α-quartz SiO$_{2}$(0001) after exchange of 0.7 O/nm² for F at a F:O ratio of 2:1, starting from the bare siloxane termination, 1.44 nm² cell / r2SCAN+rVV10 (remark: from a provisional projection) / bond-averaged F-Si ICOHP for added F atoms with Si coordination number 1: -9.16 eV / average F–Si ICOBI of added F atoms coordinated to 1 Si: 0.68
Si0.5Ge0.5(100)-(2×1), with one H on each dimer atom, after adsorbing 1.6 HF per nm², 1.23 nm² cell / r2SCAN+rVV10 (remark: a rebuilt layer, which a real surface needn't reach; from a provisional projection; one random arrangement of the alloy) / bond-averaged F-Si ICOHP for added F atoms with Si coordination number 1: -8.26 eV / average F–Si ICOBI of added F atoms coordinated to 1 Si: 0.66
a rearranged form of amorphous Si3N4 with NH2 and NH, after adsorbing 1.7 HF per nm², 1.16 nm² cell / r2SCAN+rVV10 (remark: a rebuilt layer, which a real surface needn't reach; from a provisional projection; one patch of a glass that a learned potential made) / bond-averaged F-Si ICOHP for added F atoms with Si coordination number 1: -8.54 eV / average F–Si ICOBI of added F atoms coordinated to 1 Si: 0.62
Si(110):H with one H on every top-layer Si atom, after uptake of 4.8 HF per nm², 1.25 nm² cell / r2SCAN+rVV10 (remark: a rebuilt layer, which a real surface needn't reach; from a provisional projection) / bond-averaged F-Si ICOHP for added F atoms with Si coordination number 1: -8.72 eV / average F–Si ICOBI of added F atoms coordinated to 1 Si: 0.68